| Compound | Space group | System | Theory | Remark | Result |
|---|---|---|---|---|---|
| titanium | No. 194 | Li solute | PBEsol on r2SCAN geometries | the same calculation in r2SCAN missed its lab check; this route is in doubt | Q_int (equilibrium, from the most stable site) 2.02 eV |
| gas-phase reaction HfH(CH3O)3 + H2 → HfH2(CH3O)2 + CH3OH | - | - | transition-state theory with Eckart tunneling on r2SCAN-D4//ωB97X-D3(BJ) | the same calculation in ωB97M-V missed its lab check on rates | log10 of the high-pressure-limit rate constant (cm³ molecule⁻¹ s⁻¹) at 100 °C -32.3; log10 of the high-pressure-limit rate constant (cm³ molecule⁻¹ s⁻¹) at 200 °C -26.8; log10 of the high-pressure-limit rate constant (cm³ molecule⁻¹ s⁻¹) at 300 °C -23.5; log10 of the high-pressure-limit rate constant (cm³ molecule⁻¹ s⁻¹) at 400 °C -21.6 |
| In-Ga-Zn oxide (amorphous, 3:2:1 metal atomic ratio) | - | In atom (bonded to 6 O; 3.40 Å from the defect) at an O vacancy with one H 3.5 Å away (charge -1; as H on metal; the missing O was bonded to 1 Ga and 3 Zn; the metals nearest to the vacant site are Zn at 1.5 Å, Ga at 1.7 Å, Zn at 2.0 Å, In at 3.3 Å and Ga at 3.5 Å) | LAK on r2SCAN geometries | such values missed their lab check, which had only other elements; a learned potential made the glass; metals trap two of the electrons, and in HSE06 such forms are almost never as stable as charge +1 | QCC C_Q for In-115 240 MHz |
| clean β-Ga2O3 (010) surface | - | ordered monolayer of the alcohol C4H10O (R-OH → RO* + H*, R = butyl, H* on a surface anion), 2.91 molecules/nm², 2 per cell | rev-vdW-DF2 | - | tail gauche bond count 0 per cell; average number of bonds to the surface 1.5 per molecule; mean d(O_mol–Ga_surf) 1.94 Å |
| bond-breaking step Rh(CH2CHCH2)3* → Rh(CH2CHCH2)2(CH2CHCH)* + H* on hydrogen-precovered rhodium (111), 5.1 H nm⁻² | - | surface cell area 1.57 nm² | optB88-vdW//rev-vdW-DF2 | the same calculation in rev-vdW-DF2 missed its lab check on clean surfaces' barriers; the barrier may be far too high, as the path may not begin at the reactant's lowest pose; the barrier may be too low, as DFT didn't follow the whole path; any barrier to entering the layer is left out | transition-state energy relative to the gas-phase reactant -0.72 eV |
| alpha-Al2O3 | R-3c | Cl on O's site next to a vacancy of Al, in its lowest form at each charge | DFT-r2SCAN | the spin is unsure; not checked against measurements | minimum principal component of the elastic dipole tensor for q = 0 (positive = expansive) 6.6 eV; median of the three elastic dipole tensor eigenvalues for the defect with charge 0 (positive when the crystal tends to expand) 7.4 eV; largest principal value of the elastic dipole tensor in charge state 0 (positive for lattice expansion) 26.8 eV |
| amorphous SiO2 surface with 4.1 OH groups per nm² | - | band of the antisymmetric Si-O stretch of O bonded to two Si (one mode per cell) at the reacting site after the step O-H* + SiMe3(NC4H8) → O-SiMe2(NC4H8)* + CH4, cell area 1.5 nm² | r2SCAN+rVV10 | not checked against measurements; one small patch, and a learned potential made the glass; the product may have lower forms | IR intensity per cell with the field normal to the surface 240 km/mol |
| Hf2Si2O5N2 in the amorphous state | - | reaction Hf-N + H2 → Hf-H + H-N of one molecule with one Hf-N bond, attack at the Hf of one HfO5N3 unit, 2.46 Å bond taken as typical, leaving N attached to 1 Si and 3 Hf at 94°, 94° and 127° to this bond | PBE0-D3(BJ) on r2SCAN+rVV10 geometries | not checked against measurements; a learned potential made the glass; the search is unsure in glasses with a metal | initial-state energy (molecule next to the bond) referenced to the free gas and the bare glass 0.92 eV |
| Cu | Fm-3m | Ni-P pair (Ni on Cu's site and P on Cu's site), 108-site supercell, 3.61 Å apart, on lattice sites 3.57 Å apart, sharing 4 host neighbours | DFT-r2SCAN | - | magnetic moment on the Ni atom 0.00 Bohr magnetons; magnetic moment on the P atom 0.00 Bohr magnetons |
| amorphous In-Zn oxide (In:Zn = 2:1) | - | O atom (bonded to 4 In; 2.94 Å from the defect) at an O vacancy holding two H (charge 0; as two H on metals; the missing O was bonded to 1 In and 2 Zn; nearest metals Zn at 2.0 Å, In at 2.1 Å, Zn at 2.3 Å, In at 3.4 Å and In at 3.4 Å) | HSE06 on r2SCAN geometries | such values missed their lab check; a learned potential made the glass | ¹⁷O QCC (C_Q) 2.36 MHz |
| molybdenum | No. 229 | W_Mo + N_i defect complex, separated by 3.93 Å, 1 host atom adjacent to both, 6 Mo around N, 108-site supercell | DFT-r2SCAN | - | change in total relaxation volume on association of the two defects 0.0 Å^3; largest displacement among the host lattice atoms 0.36 Å; net Bader charge of tungsten -0.17 e; minimum W-Mo distance 2.61 Å; offset Δr(W) from the lattice site 0.06 Å; net Bader charge of nitrogen -1.51 e |
| molybdenite (molybdenum(IV) sulfide) | No. 194 | C-Re pair (C_{S}–Re_{Mo}), 2H polytype, at the measured lattice, charge -1, Cs symmetry, local vibrational mode: the 3rd highest of 3 | DFT-r2SCAN | - | fraction of the mode's kinetic energy localized on the defect's C atom 0.90; greater of the fractional contributions to the mode kinetic energy from the 2 Mo neighbours 2.05 Å away from the C of the defect 0.02; fraction of the mode's kinetic energy on a Mo atom 2.05 Å from the defect's C atom (smaller fraction of 2 such atoms) 0.02; polar angle θ of the displacement relative to c (defect C) 34 ° |
| F on O's site in amorphous Ga-Zn oxide (Ga:Zn = 1:2) | - | - | HISS | a learned potential made the glass; not checked against measurements; some of its traps are shallow in r2SCAN, and may ionise in a larger cell | standard deviation of the (+1/-1) charge transition level over sites 0.30 eV |
| rhombohedral perovskite lanthanum aluminum oxide | - | Mg-vacancy pair (Mg_{Al}–V_{Al}), lowest-energy structure taken separately for each charge | DFT-HSE06 | rough, as the host's stress is far from linear; the pair may not be bound; not checked against measurements | change in defect formation energy at -1.5% volumetric strain under hydrostatic deformation, charge state -4, Fermi level at the VBM 330 meV; change in defect formation energy at +1.5% volumetric strain under hydrostatic deformation, charge state -4, Fermi level at the VBM -343 meV; strain-induced shift in formation energy under +2% in-plane biaxial strain on (001), q = -4, EF = E_VBM -1124 meV; strain-induced shift in formation energy for the lowest-energy defect orientation, uniaxial stress along [100], -1% strain, q = -4, EF = E_VBM -256 meV; strain-induced shift in formation energy for the lowest-energy defect orientation, uniaxial stress along [100], +1% strain, q = -4, EF = E_VBM -238 meV |
| diniobium nitride | No. 162 | Na substitutional on Nb (Na_{Nb}) | PBEsol on r2SCAN geometries | not checked against measurements | solution energy of Na relative to bulk Na and bulk Nb 2.80 eV |
| CoSi2 | Fm-3m | randomly placed Cu atoms on Co sites, 12.1 per 100 lattice sites, or 36% of the Co sites | r2SCAN on PBEsol geometries | - | estimated relative weight of Co states in the Fermi-level PDOS 49 %; estimated relative weight of Si states in the Fermi-level PDOS 34 %; estimated relative weight of Cu states in the Fermi-level PDOS 17 % |